Ta<sub>2</sub>CoAl<sub>3</sub> in P6<sub>3</sub>/mmc | r2SCAN meta-GGA | lowest optical phonon at the zone centre (negative if imaginary): 71.84 cm⁻¹
HfNbMnCo in F-43m | GGA-PBEsol | lowest optical phonon at the zone centre (negative if imaginary): 187.5 cm⁻¹
Fe<sub>2</sub>Pt<sub>4</sub>Pd<sub>3</sub> in C2/m | EAM (force field) | lowest optical phonon at the zone centre (negative if imaginary): 67.49 cm⁻¹